Computed values

[harmonic transition-state theory on optB88-vdW//rev-vdW-DF2] bond scission of adsorbed BBr2 that gives BBr* and Br* on molybdenum (110) (remark: the same calculation in rev-vdW-DF2 missed its lab check on barriers; no saddle, as the path falls straight to the products; a reactant or product has no intact minimum): log10 of the site-normalized backward rate constant in s⁻¹ at unit coverages, 300 °C = 2.9
[r2SCAN+rVV10] wurtzite AlN with La on 8.33% of the cation sites, with the dopants confined to every second basal plane, stress-free, Al44La4N48 cell, lowest unconstrained path found for polarization reversal in 48 formula units: cell volume per cation at the saddle point = 22.74 Å^3, transition-state c/a ratio = 1.640, calculated E_gap (at the transition state) = 3.26 eV